compound & system & theory & nearest-neighbour Ir–C distance, charge state +1 [angstrom] & distance of the Ir atom from the lattice site, charge +1 [angstrom] & nearest-neighbour Ir–C distance, charge state 0 [angstrom] & distance of the Ir atom from the lattice site, charge 0 [angstrom] & nearest-neighbour Ir–C distance, charge state -1 [angstrom] & distance of the Ir atom from the lattice site, charge -1 [angstrom] \\
\hline
diamond (carbon) & Ir_C center & DD-RSH-CAM & 1.82 & 0.02 & 1.83 & 0.10 & 1.82 & 0.25 \\